1. KBiHf2O6 in Amm2, +2.4% biaxial strain in the (001) plane: PET-OMAD-S (machine-learned potential) volume 14.3 Å³/atom
2. CdHgZnSe3 in Imm2, -2.25% uniaxial strain along [100]: Stillinger-Weber (force field) energy relative to the unstrained cell 3.184 meV/atom, uniaxial stress, positive in tension -1.723 GPa
3. Co3In2O2 in R-3m: DFT-PBEsol volume 13.8 Å³/atom
4. Hf2ZrTiS8 in P2/m, +1.5% uniaxial strain along [010]: PET-OMat-S+D3(BJ) (machine-learned potential) volume 21.0 Å³/atom
5. HfSn3O8 in Pmmm, at 6 GPa: DFT-HSE06 calculated smallest direct gap 2.712 eV
6. InGaAs2 in R3m, -3% biaxial strain in the (0001) plane: DFT-PBE calculated band gap 0.00 eV; vs lab value: Ga0.5In0.5As (alloy, F-43m): band gap = 0.72 eV (polycrystal, 300 K, direct, n = 5e16 to 2.5e18 cm-3, photoconductivity)
7. Rb3FeF6 in Fm-3m: DFT-r2SCAN net moment 0.50 μB/atom
8. CdHgSTe in Pmm2: PET-MAD-S 1.6 (machine-learned potential) bulk modulus 46 GPa